Computed values

HSE06 on r2SCAN geometries run on amorphous indium-zinc oxide (1:2 In:Zn), O atom (of those within 4 Å) whose 1s level changes most at an O vacancy holding two H (charge 0) (remark: such values missed their lab check; a learned potential made the glass; some sites include a lasting rearrangement of the glass) finished: mean absolute nuclear quadrupole coupling constant C_Q of oxygen-17 across 8 sites = 3.79 MHz, smallest absolute ¹⁷O quadrupole coupling constant C_Q among 8 sites = 1.64 MHz, largest absolute ¹⁷O quadrupole coupling constant C_Q among 8 sites = 6.01 MHz, ¹⁷O NQCC (C_Q) magnitude scatter (1σ, N = 8 sites) = 1.38 MHz, ¹⁷O NMR quadrupolar coupling magnitude abs(C_Q), averaged over the 3 sites with 2 O–In and 1 O–Zn bonds each = 4.49 MHz, ¹⁷O NMR quadrupolar coupling magnitude abs(C_Q), averaged over the 3 sites with 2 O–In and 2 O–Zn bonds each = 2.95 MHz
r²SCAN run on a-InGaZnO (In:Ga:Zn = 2:1:2), O atom (of those within 4 Å) whose 1s level changes most at an O vacancy (charge +2) (remark: such values missed their lab check; a learned potential made the glass; some sites include a lasting rearrangement of the glass) finished: mean absolute nuclear quadrupole coupling constant C_Q of oxygen-17 across 31 sites = 3.63 MHz, smallest absolute ¹⁷O quadrupole coupling constant C_Q among 31 sites = 1.49 MHz, largest absolute ¹⁷O quadrupole coupling constant C_Q among 31 sites = 6.18 MHz, ¹⁷O NQCC (C_Q) magnitude scatter (1σ, N = 31 sites) = 1.43 MHz, ¹⁷O NMR quadrupolar coupling magnitude abs(C_Q), averaged over the 3 sites with 2 O–In and 1 O–Ga bonds each = 3.76 MHz, size of the quadrupole coupling C_Q of ¹⁷O, mean over the 5 sites where it's bonded to 2 In, 1 Ga and 1 Zn = 2.80 MHz
LAK on r2SCAN geometries run on amorphous indium-gallium oxide (1:5 In:Ga), O atom (of those within 4 Å) whose 1s level changes most at an O vacancy holding one H (charge -1; with two electrons trapped on metals) (remark: such values missed their lab check; a learned potential made the glass; some sites may ionize in a larger cell; some sites aren't minima in HSE06; some sites include a lasting rearrangement of the glass; most sites are probably less stable than at charge +1) finished: mean absolute nuclear quadrupole coupling constant C_Q of oxygen-17 across 29 sites = 4.57 MHz, smallest absolute ¹⁷O quadrupole coupling constant C_Q among 29 sites = 2.63 MHz, largest absolute ¹⁷O quadrupole coupling constant C_Q among 29 sites = 6.23 MHz, ¹⁷O NQCC (C_Q) magnitude scatter (1σ, N = 29 sites) = 1.00 MHz, magnitude of the ¹⁷O quadrupole coupling constant C_Q (e²qQ/h), mean of 12 sites bonded to 3 Ga = 4.99 MHz, ¹⁷O NMR quadrupolar coupling magnitude abs(C_Q), averaged over the 10 sites with 1 O–In and 2 O–Ga bonds each = 4.68 MHz
HSE06 on r2SCAN geometries run on amorphous gallium-zinc oxide (1:5 Ga:Zn), O atom (of those within 4 Å) whose 1s level changes most at an O vacancy holding one H (charge -1; with two electrons trapped on metals) (remark: such values missed their lab check; a learned potential made the glass; some sites may ionize in a larger cell; some sites aren't minima in HSE06; most sites are probably less stable than at charge +1) finished: mean absolute nuclear quadrupole coupling constant C_Q of oxygen-17 across 25 sites = 3.19 MHz, smallest absolute ¹⁷O quadrupole coupling constant C_Q among 25 sites = 1.09 MHz, largest absolute ¹⁷O quadrupole coupling constant C_Q among 25 sites = 5.77 MHz, ¹⁷O NQCC (C_Q) magnitude scatter (1σ, N = 25 sites) = 1.26 MHz, ¹⁷O NMR quadrupolar coupling magnitude abs(C_Q), averaged over the 3 sites with 1 O–Ga and 2 O–Zn bonds each = 4.41 MHz, ¹⁷O NMR quadrupolar coupling magnitude abs(C_Q), averaged over the 9 sites with 1 O–Ga and 3 O–Zn bonds each = 2.85 MHz
LAK on r2SCAN geometries run on a-InGaZnO (In:Ga:Zn = 1:1:2), O atom (of those within 4 Å) whose 1s level changes most at an O vacancy holding one H (charge +1) (remark: such values missed their lab check; a learned potential made the glass; some sites include a lasting rearrangement of the glass) finished: ¹⁷O NMR quadrupolar coupling magnitude abs(C_Q), averaged over the 3 sites with 1 O–In and 2 O–Ga bonds each = 5.24 MHz, size of the quadrupole coupling C_Q of ¹⁷O, mean over the 5 sites where it's bonded to 1 In, 1 Ga and 2 Zn = 2.66 MHz
HSE06 on r2SCAN geometries run on a-InGaZnO (In:Ga:Zn = 2:1:1), O atom (of those within 4 Å) whose 1s level changes most at an O vacancy holding two H (charge 0) (remark: such values missed their lab check; a learned potential made the glass; some sites include a lasting rearrangement of the glass) finished: mean absolute nuclear quadrupole coupling constant C_Q of oxygen-17 across 8 sites = 2.78 MHz, smallest absolute ¹⁷O quadrupole coupling constant C_Q among 8 sites = 1.58 MHz, largest absolute ¹⁷O quadrupole coupling constant C_Q among 8 sites = 4.70 MHz, ¹⁷O NQCC (C_Q) magnitude scatter (1σ, N = 8 sites) = 0.99 MHz
LAK on r2SCAN geometries run on amorphous indium-gallium oxide (2:1 In:Ga), O atom (of those within 4 Å) whose 1s level changes most at an O vacancy holding one H (charge -1; with two electrons trapped on metals) (remark: such values missed their lab check; a learned potential made the glass; most sites may ionize in a larger cell; some sites aren't minima in HSE06; some sites include a lasting rearrangement of the glass; most sites are probably less stable than at charge +1) finished: ¹⁷O NMR quadrupolar coupling magnitude abs(C_Q), averaged over the 5 sites with 3 O–In and 1 O–Ga bonds each = 2.48 MHz, ¹⁷O NMR quadrupolar coupling magnitude abs(C_Q), averaged over the 5 sites with 1 O–In and 2 O–Ga bonds each = 4.82 MHz
HSE06 on r2SCAN geometries run on non-crystalline InGaZnO₄ formed by cooling at 3 kelvin per picosecond, O atom (of those within 4 Å) whose 1s level changes most at an O vacancy holding one H (charge -1; with two electrons trapped on metals) (remark: such values missed their lab check; a learned potential made the glass; some sites may ionize in a larger cell; some sites include a lasting rearrangement of the glass; most sites are probably less stable than at charge +1) finished: mean absolute nuclear quadrupole coupling constant C_Q of oxygen-17 across 29 sites = 4.14 MHz, smallest absolute ¹⁷O quadrupole coupling constant C_Q among 29 sites = 1.92 MHz, largest absolute ¹⁷O quadrupole coupling constant C_Q among 29 sites = 6.47 MHz, ¹⁷O NQCC (C_Q) magnitude scatter (1σ, N = 29 sites) = 1.36 MHz, ¹⁷O NMR quadrupolar coupling magnitude abs(C_Q), averaged over the 3 sites with 2 O–Ga and 1 O–Zn bonds each = 4.20 MHz, ¹⁷O NMR quadrupolar coupling magnitude abs(C_Q), averaged over the 3 sites with 1 O–Ga and 2 O–Zn bonds each = 5.39 MHz
HSE06 on r2SCAN geometries run on a-InGaZnO (In:Ga:Zn = 2:1:3), O atom (of those within 4 Å) whose 1s level changes most at an O vacancy holding two H (charge 0) (remark: such values missed their lab check; a learned potential made the glass) finished: mean absolute nuclear quadrupole coupling constant C_Q of oxygen-17 across 7 sites = 3.18 MHz, smallest absolute ¹⁷O quadrupole coupling constant C_Q among 7 sites = 1.31 MHz, largest absolute ¹⁷O quadrupole coupling constant C_Q among 7 sites = 4.49 MHz, ¹⁷O NQCC (C_Q) magnitude scatter (1σ, N = 7 sites) = 1.05 MHz
HSE06 on r2SCAN geometries run on amorphous Ga2O3, O atom (of those within 4 Å) whose 1s level changes most at an O vacancy holding one H (charge +1) (remark: such values missed their lab check; a learned potential made the glass; some sites include a lasting rearrangement of the glass) finished: mean absolute nuclear quadrupole coupling constant C_Q of oxygen-17 across 24 sites = 5.83 MHz, smallest absolute ¹⁷O quadrupole coupling constant C_Q among 24 sites = 2.66 MHz, largest absolute ¹⁷O quadrupole coupling constant C_Q among 24 sites = 7.54 MHz, ¹⁷O NQCC (C_Q) magnitude scatter (1σ, N = 24 sites) = 1.08 MHz
HSE06 on r2SCAN geometries run on amorphous indium-gallium oxide (3:1 In:Ga), hydroxyl's O at an O vacancy holding two H (charge +2) (remark: such values missed their lab check; a learned potential made the glass; some sites include a lasting rearrangement of the glass) finished: mean absolute nuclear quadrupole coupling constant C_Q of oxygen-17 across 8 sites = 5.11 MHz, smallest absolute ¹⁷O quadrupole coupling constant C_Q among 8 sites = 3.67 MHz, largest absolute ¹⁷O quadrupole coupling constant C_Q among 8 sites = 6.21 MHz, ¹⁷O NQCC (C_Q) magnitude scatter (1σ, N = 8 sites) = 0.89 MHz, ¹⁷O NMR quadrupolar coupling magnitude abs(C_Q), averaged over the 4 sites with 2 O–In and 1 O–Ga bonds each = 5.25 MHz, magnitude of the ¹⁷O quadrupole coupling constant C_Q (e²qQ/h), mean of 3 sites bonded to 3 In = 4.80 MHz
r²SCAN run on amorphous gallium-zinc oxide (1:1 Ga:Zn), O atom (of those within 4 Å) whose 1s level changes most at an O vacancy holding one H (charge -1; with two electrons trapped on metals) (remark: such values missed their lab check; a learned potential made the glass; some sites may ionize in a larger cell; some sites aren't minima in HSE06; some sites include a lasting rearrangement of the glass) finished: magnitude of the ¹⁷O quadrupole coupling constant C_Q (e²qQ/h), mean of 3 sites bonded to 3 Ga = 4.98 MHz, ¹⁷O NMR quadrupolar coupling magnitude abs(C_Q), averaged over the 7 sites with 1 O–Ga and 2 O–Zn bonds each = 4.69 MHz
HSE06 on r2SCAN geometries run on a-InGaZnO (In:Ga:Zn = 1:3:6), O atom (of those within 4 Å) whose 1s level changes most at an O vacancy holding one H (charge -1; with two electrons trapped on metals) (remark: such values missed their lab check; a learned potential made the glass; some sites may ionize in a larger cell; some sites aren't minima in HSE06; some sites include a lasting rearrangement of the glass; most sites are probably less stable than at charge +1) finished: ¹⁷O NMR quadrupolar coupling magnitude abs(C_Q), averaged over the 3 sites with 1 O–Ga and 3 O–Zn bonds each = 1.83 MHz, size of the quadrupole coupling C_Q of ¹⁷O, mean over the 3 sites where it's bonded to 1 In, 1 Ga and 2 Zn = 2.69 MHz, magnitude of the ¹⁷O quadrupole coupling constant C_Q (e²qQ/h), mean of 5 sites bonded to 4 Zn = 2.74 MHz
LAK on r2SCAN geometries run on amorphous gallium-zinc oxide (5:1 Ga:Zn), O atom (of those within 4 Å) whose 1s level changes most at an O vacancy holding one H (charge -1; with two electrons trapped on metals) (remark: such values missed their lab check; a learned potential made the glass; some sites include a lasting rearrangement of the glass) finished: magnitude of the ¹⁷O quadrupole coupling constant C_Q (e²qQ/h), mean of 15 sites bonded to 3 Ga = 4.74 MHz
HSE06 on r2SCAN geometries run on a-InGaZnO (In:Ga:Zn = 3:1:1), O atom (of those within 4 Å) whose 1s level changes most at interstitial H (charge -1) (remark: such values missed their lab check; a learned potential made the glass; some sites aren't minima in HSE06; some sites include a lasting rearrangement of the glass; most sites probably have a lower form) finished: ¹⁷O NMR quadrupolar coupling magnitude abs(C_Q), averaged over the 3 sites with 3 O–In and 1 O–Zn bonds each = 3.91 MHz, magnitude of the ¹⁷O quadrupole coupling constant C_Q (e²qQ/h), mean of 5 sites bonded to 4 In = 2.71 MHz, ¹⁷O NMR quadrupolar coupling magnitude abs(C_Q), averaged over the 3 sites with 1 O–In and 2 O–Ga bonds each = 4.77 MHz, size of the quadrupole coupling C_Q of ¹⁷O, mean over the 3 sites where it's bonded to 1 In, 1 Ga and 1 Zn = 4.62 MHz